DFT results

The (11-20) surface of Al2CTe (R3m) (7.3 Å film) was studied in WC, where its CBM depth below vacuum equals 3.8 eV. an alpha-MgH2(001) slab (6.0 Å film) was studied in rev-vdW-DF2, where its CBM depth below vacuum equals 2.2 eV. Within r2SCAN+D3(BJ), a 2D form of AgBiAsCl (No. 160) (1 layer) (remark: doubtful) is found to have a CBM depth below vacuum of 3.5 eV. The (10-11) surface of Rb2CO3 (P63/mcm) (6.1 Å film) was studied in PBE0@PBE, where its CBM depth below vacuum equals 0.4 eV. a Ga2NAs(11-20) slab (No. 160) (7.3 Å film) was studied in GGA-PBE, where its CBM depth below vacuum equals 4.4 eV. Within PBEsol+D3(BJ), a (100) slab of gallium oxide Ga2O3 (about 12 Å thick, with In for the outermost Ga) is found to have a CBM depth below vacuum of 4.6 eV. The (010) surface of hafnium titanium sulfide HfTiS4 (No. 7) (17.9 Å film) was studied in GGA-PBEsol, where its CBM depth below vacuum equals 5.5 eV. A 2D form of SnGeSeTe (No. 6) (2 layers) was studied in HSE06@PBE (remark: doubtful), where its CBM depth below vacuum equals 3.2 eV. Within r2SCAN meta-GGA, a neutral Se vacancy (next to 3 Bi and 3 Sb) in a sheet of BiSbSe3 (35-atom cell) (remark: doubtful) is found to have a CBM depth below vacuum of 4.7 eV. A 2D form of In4Ga4Se5S3 was studied in GGA-PBE (remark: doubtful), where its CBM depth below vacuum equals 4.4 eV. A (001) film of OsSe2 (about 9 Å thick, with Te for the outermost Se) was studied in r2SCAN meta-GGA, where its CBM depth below vacuum equals 4.4 eV. a Cs2GeCl6(111) slab (No. 225) (11.4 Å film) was studied in LAK, where its CBM depth below vacuum equals 4.0 eV. A 2D form of Zn2PBr (No. 156) (1 layer) was studied in PBE+D3(BJ) (remark: doubtful), where its CBM depth below vacuum equals 3.9 eV. Within GGA-PBE, Se_Ge^0 in a sheet of GeSe2 (36-atom cell) is found to have a CBM depth below vacuum of 4.4 eV. Within GGA-PBEsol, the (100) surface of strontium calcium hydride SrCaH4 (No. 31) (9.3 Å film) is found to have a CBM depth below vacuum of 1.3 eV. Within HSE06@PBE, the (100) surface of matlockite (PbFCl) (10.0 Å film) is found to have a CBM depth below vacuum of 2.5 eV. Within GGA-PBE, a 2D form of PbGe3Se4 (remark: doubtful) is found to have a CBM depth below vacuum of 3.6 eV. The (11-20) surface of In2AsSb (P3m1) (6.7 Å film) was studied in r2SCAN meta-GGA, where its CBM depth below vacuum equals 4.2 eV. Measurements on ZnS (phase not stated) find an electron affinity of 3.8 eV. The (001) surface of zinc sulfide ZnS (No. 136) (15.2 Å film) was studied in GGA-PBEsol, where its CBM depth below vacuum equals 3.7 eV. Within GGA-PBEsol, an In3P2Sb(11-20) slab (No. 156) (8.6 Å film) is found to have a CBM depth below vacuum of 3.9 eV. Within PBE+D3, the (11-20) surface of GaAl3N4 (P3m1) (7.9 Å film) is found to have a CBM depth below vacuum of 3.3 eV. A sheet of Bi2Sb4Te5Se4 was studied in r2SCAN meta-GGA (remark: doubtful), where its CBM depth below vacuum equals 4.7 eV. A (100) slab of titanium oxide TiO2 (about 12 Å thick) was studied in GGA-PBE, where its CBM depth below vacuum equals 4.3 eV. Within DFT-LDA, an alpha-NaN3(100) slab (14.8 Å film) is found to have a CBM depth below vacuum of 1.8 eV. Within PBE+D4, an Al5P2As3(11-20) slab (No. 160) (6.0 Å film) is found to have a CBM depth below vacuum of 5.1 eV. A 2D form of InGaSeTe (No. 160) (1 layer) was studied in HSE06@PBE (remark: doubtful), where its CBM depth below vacuum equals 3.4 eV. The (010) surface of magnesium zinc oxide MgZnO2 (No. 8) (6.5 Å film) was studied in DFT-LDA, where its CBM depth below vacuum equals 3.8 eV. Within GGA-PBE, an In3Al2As2Sb3(100) slab (No. 44) (4.4 Å film) is found to have a CBM depth below vacuum of 3.9 eV. Experiment gives PbS (Fm-3m) an electron affinity of 4.6 eV (300 K). Within DFT-LDA, the (10-10) surface of PbS (P63mc) (10.7 Å film) is found to have a CBM depth below vacuum of 4.6 eV. Within PBEsol+D3, a sheet of PbCdTe2 (R3m) (2 layers) (remark: doubtful) is found to have a CBM depth below vacuum of 4.2 eV. The (100) surface of yttrium scandium indium nitride YSc2InN4 (No. 139) (11.6 Å film) was studied in GGA-PBEsol, where its CBM depth below vacuum equals 2.9 eV. The (110) surface of lutetium niobium oxide LuNbO4 (No. 141) (5.0 Å film) was studied in HSE06@PBE, where its CBM depth below vacuum equals 3.2 eV.